Calculations on the reaction Ni(CH3CH(CH2)CH3)(tmeda)Cl* + H* → Ni(tmeda)Cl* + CH3CH(CH3)CH3* on Al-terminated NiAl(100) (tmeda: tetramethylethylenediamine) with r²SCAN+rVV10//rev-vdW-DF2 (remark: this method puts whole depositions too far uphill) yield an energy change of the surface reaction, each species adsorbed on its own of -2.73 eV. Calculations on Hf₀.₂₅Zr₀.₇₅O₂:Ti (3.12 cat%) in the monoclinic P21/c phase (stress-free, Zr₂₄Hf₇TiO₆₄ SQS supercell, one configuration) with hybrid DFT (HSE06) (remark: not checked against measurements) yield a theoretical energy gap (counting any defect levels) of 4.73 eV. Calculations on an H atom (neighbours In at 1.83 Å (which has 5 O), In at 2.07 Å (5 O), In at 2.29 Å (4 O); nearest O at 2.50 and 2.61 Å; H at 2.20 Å) at an O vacancy holding two H (charge 0; as two H on metals; the missing O was bonded to 3 In and 1 Zn; nearest metals Zn at 1.9 Å, In at 2.1 Å, In at 2.2 Å, In at 2.8 Å and In at 3.0 Å) in amorphous oxide of In and Zn in the atomic ratio 1:1 with DFT (r2SCAN) (remark: such values missed their lab check, which had only other elements; a learned potential made the glass) yield a ²H NMR quadrupolar coupling parameter C_Q of 0.043 MHz and an asymmetry parameter η of the electric field gradient tensor of 0.73. With DFT (PBEsol), we obtain for the band of the umbrella of CH3 bonded to Si (3 modes per cell) at the reacting site after the step Hf-O-H* + SiMe3(NMe2) → Hf-O-SiMe3* + HNMe2 (earlier: HfCl4 binds at O-H and loses Cl as HCl, then H2O replaces the grafted group's Cl with OH, releasing HCl (three times)) on (101)-oriented alpha-cristobalite SiO₂ with 4.9 Q3 Si-OH surface sites per nm² (1.6 nm² surface cell) (remark: not checked against measurements; another conformer than in r2SCAN+rVV10; a dipole slope is far from the other methods'; the product may have lower forms; rough, from few k-points) a total in-plane IR intensity per cell (both components added) of 91 km/mol. With rev-vdW-DF2, we obtain for the band of the Si-H stretch of SiH bonded to three Si (one mode per cell) beside the reacting site before the step SbH3(g) → SbH2* + H* (at two bonded surface atoms (bare Si and bare Si)) on H/Si(110) (H-capped everywhere but the reacting site) (1.3 nm² surface cell) (remark: not checked against measurements) an infrared intensity per cell for polarization perpendicular to the surface of 7.4 km/mol. With optB86b-vdW on r²SCAN geometries, we obtain for vacancy-assisted Au migration in AlIr (Pm3̄m, No. 221) (replacing aluminum, with an aluminum-site vacancy as its partner) (remark: the same calculation in r2SCAN missed its lab check; may not be converged with the cell's size) a Q at fixed vacancy concentration of 2.48 eV. With rev-vdW-DF2//r²SCAN+rVV10, we obtain for the reaction O-H* + LaCp3 → O-La(C5H5)2* + CpH (first ligand exchange) on hydroxylated α-Al₂O₃(0001) with 15.3 bridging OH per nm² (cell area 1.37 nm²) (remark: not checked against measurements) an E_rxn (non-interacting reactants to non-interacting products) of -0.60 eV, a net energy change for adsorption plus surface reaction, starting from separated reactants and excluding product desorption of -0.98 eV and a desorption energy E_des of the gaseous product of 0.37 eV. Calculations on substitutional Al on the Si site near the interface of Si₃N₄ on the polar faces of Al₀.₂₅Ga₀.₇₅N (2.6 Å inside a-Si₃N₄, from interface 1, the metal face (0001) of Al₀.₂₅Ga₀.₇₅N against Si₃N₄, at a 4-fold N-coordinated site) with TASK (remark: one site in one model; involves a charge at which the stack's own anions bond to each other; the defect moves or rebonds away from this site; not converged with the cell's size; the same calculation in HSE06 missed its lab check) yield an effective electron correlation energy, U_eff, of the defect in charge state +1 of -0.27 eV and an effective electron correlation energy, U_eff, of the defect in charge state 0 of 0.12 eV.